Within r2SCAN+rVV10, BaLaO2Cl [P4mm] is found to have a first-neighbor distance r(La–O) of 2.32 Å, a first-neighbor distance r(Ba–O) of 2.61 Å and a first-neighbor distance r(La–Cl) of 2.97 Å.